compound, symmetry, system, method, calculated band gap [eV]
orthorhombic SbNi3, "Pmmn, orthorhombic", -, DFT-LDA, 0.00
orthorhombic copper tantalum oxide CuTa3O8, "Pmmn, orthorhombic", using the NaTa3O8 cell parameters, HSEsol, 1.97